DFT results

Q: What does PBEsol+DMFT give for CoNi$_7$ in Fm-3m, #225?
A: The calculated energy gap is 0.00 eV.

Q: What does MS1 give for PtS$_2$Se$_4$SnZr in Cm, #8?
A: The hole effective mass (harmonic mean over directions) is 0.618 m_0.

Task: estimate the HISS result for AuBr$_6$Cs$_2$Mn(100) surface in I4/mmm, #139 (d$_{slab}$ = 15.4 Å).
Answer: highest spin moment of any atom 4.185 μB

Task: estimate the r2SCAN+rVV10 result for a nanosheet of FeNbS$_5$ in P2$_1$/m, #11 (layer count 2) (remark: doubtful: the cell isn't fully relaxed).
Answer: magnetic moment per atom 0.22 Bohr magnetons per atom

Task: estimate the PBEsol result for a neutral Si vacancy defect in O$_8$Si$_2$Sr$_3$V in P-3m1, #164 (42 atoms per supercell).
Answer: M$_{tot}$ per cell 5 μB and highest spin moment of any atom 1.202 μB

Q: What does HSE12 give for an Al-on-Ga substitution (4-fold site) in Ga$_2$Rh$_2$Sr in Cmme, #67 (substitution level 1/12)?
A: The density of states N(E) averaged over approximately E$_F$ ± 0.4 eV is 0.292 states/eV per atom.

Q: What does PBEsol give for a Ta-on-Mo substitution in Co$_{12}$Mo$_2$TiW in P-6m2, #187 (substitution level 1/6)?
A: The substitutional energy is -0.67 eV.

Q: What does r2SCAN give for a (001)-oriented slab of IrNb (t ≈ 10 Å, outermost Nb atoms replaced with Ta)?
A: The density of states N(E) averaged over approximately E$_F$ ± 0.2 eV is 0.681 states/eV per atom.

Task: estimate the HSE06 result for HgTe$_2$Zn(100) surface in Pmn2$_1$, #31 (d$_{slab}$ = 8.9 Å).
Answer: E$_{vac}$ − E$_{CBM}$ 3.73 eV

Task: estimate the r2SCAN result for the (110) surface of LaAuCuGa2 in P4/nmm (6.5 Å film).
Answer: ⟨d$_{NN}$⟩ 2.636 Å, film thickness (nucleus to nucleus) 4.527 Å and minimum atomic pair distance r$_{min}$ 2.344 Å

Task: estimate the TM result for GaNbPd(110) surface in I4mm, #107 (d$_{slab}$ = 6.1 Å) (remark: doubtful: it includes the strain energy of another functional's geometry).
Answer: surface energy σ 2.18 J m-2

Q: What does mBEEF give for the (110) surface of HfFePtAl in F-43m (6.6 Å film)?
A: The vacuum work function is 4.50 eV.

Q: What does HSE12s give for a neutral Pd vacancy (next to 2 Ga, 2 Ge and 7 Pd) in Pd8Ga2Ge in Immm (33-atom cell)?
A: The density of states N(E) averaged over approximately E$_F$ ± 0.4 eV is 0.271 states/eV per atom.

Task: estimate the PBEsol result for a (001)-oriented slab of Mg$_2$ZnZr$_2$ (around 10 Å in thickness, indices relative to the ordered structure's axes, outermost Mg exchanged for In).
Answer: vacuum work function 4.10 eV

Q: What does r2SCAN-L give for Ta4N5 in I4/m?
A: The density of states N(E) averaged over approximately E$_F$ ± 0.4 eV is 0.189 states/eV per atom.

Q: What does r2SCAN+rVV10 give for Co$_3$Si(110) surface in Cmcm, #63 (d$_{slab}$ = 14.2 Å) (remark: doubtful: it includes the strain energy of another functional's geometry)?
A: The surface energy σ is 2.40 J m-2.

Q: What does PET-OMat-S (machine-learned potential) give for a neutral La-on-In antisite (12-fold site) in LaAuIn5 in P4/mmm (28-atom cell, from the pure elements)?
A: The formation energy E$_f$ is 0.47 eV.

Task: estimate the r2SCAN result for NbSe$_5$Te$_3$W$_3$ in P3m1, #156.
Answer: density of states N(E) averaged over approximately E$_F$ ± 0.4 eV 0.252 states/eV per atom

Task: estimate the HSE06+D3 result for ZrTi3Se12 in Cm.
Answer: volume 22.3 Å³ per atom

Q: What does r2SCAN give for a neutral vanadium vacancy defect in Ru$_2$VZn in Fm-3m, #225 (supercell size: 32 atoms, reference: pure elements)?
A: The formation energy E$_f$ is 4.40 eV.

Task: estimate the HSE06 result for Sc substituting for Zr in Zr2Zn3Al3 in Pmmm (1 in 8) (remark: doubtful).
Answer: substitutional energy 0.28 eV

Q: What does HISS+SOC give for RhTa(101) surface in P4/mmm, #123 (d$_{slab}$ = 13.7 Å) (remark: doubtful: it includes the strain energy of another functional's geometry)?
A: The surface energy σ is 2.44 J m-2.

Task: estimate the PET-OMAD-S (machine-learned potential) result for Sc4AsTe2Se2 in C2/m.
Answer: shear sound speed (polycrystalline) 2.718 km/s and Debye temperature (elastic) 312.2 K

Task: estimate the LAK result for a neutral Cu interstitial in RaCoTeO6 in P312 (27-atom cell, from the pure elements) (remark: doubtful: it includes the strain energy of another functional's geometry).
Answer: formation energy E$_f$ 2.08 eV

Task: estimate the PBEsol result for Ca3PClI2 in P4/mmm.
Answer: calculated energy gap 1.22 eV

Task: estimate the PBEsol result for HfSn$_2$Ti$_3$ in Amm2, #38.
Answer: volume 18.7 Å³ per atom

Q: What does SCAN+rVV10 give for a nanosheet of HfS$_2$Se$_2$Zr in C2/m, #12 (layer count 2)?
A: The calculated smallest direct gap is 1.067 eV.

Q: What does r2SCAN give for Co$_2$La$_2$Mg(010) surface in C2/m, #12 (d$_{slab}$ = 11.4 Å)?
A: The vacuum work function is 3.33 eV.

Task: estimate the PBEsol result for a (11-20)-oriented slab of Al$_4$Co$_2$PtRu (~8 Å thick ({110} of the parent cubic lattice), outermost Al replaced by Ga).
Answer: vacuum work function 4.94 eV

Q: What does PBEsol give for a neutral Cr vacancy defect in As$_2$BaCrNi in I-4m2, #119 (25 atoms per supercell)?
A: The density of states N(E) averaged over approximately E$_F$ ± 0.4 eV is 0.547 states/eV per atom, the spin polarization near the Fermi level is 13.79 %, the M$_{tot}$ per cell is 3.983 μB and the highest spin moment of any atom is 1.372 μB.

Task: estimate the LDA result for F$_6$SnSr in Fm-3m, #225.
Answer: electron effective mass 0.69 m_0

Q: What does WC give for an In-on-Ga substitution in Au$_2$BaGaGe in I-4m2, #119 (x_In = 20%)?
A: The density of states N(E) averaged over approximately E$_F$ ± 0.4 eV is 0.474 states/eV per atom.